Simulation summary

## In8Te3Se2S3 in #8, neutral vacancy on the Se sublattice (site 1 of 2), 48-atom cell, from the pure elements
HSE results
remark: doubtful: it includes the strain energy of another functional's geometry
E_form: 0.68 eV

## Hf-Ta-Nb compound HfTaNb6 in #38, neutral vacancy on the Nb sublattice (site 4 of 4), 32-atom cell, from the pure elements
PET-OMat-S (machine-learned potential) results
E_form: 2.33 eV

## yttrium nickel aluminum silicide (Y2Ni3AlSi4) in #115, neutral Al self-interstitial, 30-atom cell, from the pure elements
GGA-PBEsol results
E_form: 2.98 eV

## YScCSe in R3m, neutral Xe interstitial, 64-atom cell, from the pure elements
GGA-PBEsol results
E_form: 7.77 eV

## BeHgGeSe4 in #82, neutral Ge-on-Be antisite defect, 35-atom cell, from the pure elements
HSE results
remark: doubtful: it includes the strain energy of another functional's geometry
E_form: 2.44 eV

## Zr-Ni-Sn compound Zr4NiSn in #124, neutral vacancy on the Sn sublattice, 24-atom cell, from the pure elements
r²SCAN results
E_form: 2.08 eV

## ordered Ta0.375Nb0.625P in #1, neutral vacancy on the Ta sublattice (site 1 of 2), 32-atom cell, from the pure elements
GGA-PBEsol results
E_form: 4.73 eV

## Sr-Ir-Pt-Ga compound Sr2IrPt3Ga4 in #115, neutral Ga-on-Pt antisite defect (4-fold site), 30-atom cell, from the pure elements
r2SCAN+D3(BJ)+SOC results
remark: doubtful: it includes the strain energy of another functional's geometry
E_form: 1.51 eV